According to DFT-LDA, Pt2Sn2S7Se [P3m1, #156] (-2.25% biaxial strain in the (0001) plane) has a me* of 0.39 m_e.

At the DFT-LDA level, Mo4Se3S5 [Cm] (-3.6% biaxial strain in the (100) plane, other dimensions held) (remark: doubtful) shows a me* of 0.46 m_e.

At the DFT (PBEsol) level, Zr3Sr2BaO9 [P4/mmm, #123] shows a me* of 0.49 m_e.

According to DFT (PBEsol), HfAl2SrO6 [R32, #155] (on the lattice of BaAl2HfO6) has a me* of 0.58 m_e.

At the DFT (PBE) level, TiZrO4 [I4_1/amd, #141] (+1% biaxial strain in the (100) plane) shows a me* of 1.26 m_e.

At the GFN1-xTB (tight binding) level, h-BN [P6_3/mmc, #194] (at 3 GPa) shows a me* of 0.53 m_e.

Experimentally, unstrained ZnSe (zincblende) has an electron mass of 0.17 m_e (density-of-states). According to GLLB-SC, hexagonal ZnSe (-3% biaxial strain in the (0001) plane) has a me* of 0.12 m_e.

According to LAK, InNaO2 [R-3m, #166] has a me* of 0.30 m_e.